Calculated properties

According to OFR2, Li8Ge (lithium germanide) (space group I4/mmm) has a density of states within about 0.2 eV of the Fermi energy of 0.315 states/eV per atom.

At the DD-PBE0 level, HgMg2ZnTe4 (mercury magnesium zinc telluride) (space group Pmm2) shows a theoretical band gap of 1.67 eV.

At the DFT-r2SCAN level, La4Tl2O (lanthanum thallium oxide) (space group I4/mmm) shows a stiffness matrix element C33 of 80.89 GPa, a stiffness matrix element C44 of 19.89 GPa, a Poisson's ratio (Voigt–Reuss–Hill average) of 0.298, a polycrystalline longitudinal sound velocity of 3.510 km s⁻¹, a transverse sound velocity v_t of the polycrystalline aggregate of 1.882 km s⁻¹ and a θ_D from elastic constants of 201.2 K.

According to DFT-HSE06, Ca4SiGe3 (space group Cm) has a formation energy per atom of -0.64 eV/atom.